{"formula": "siderotil (FeSO4·5H2O)", "xc": "HSE06", "computed band gap [eV]": 4.3}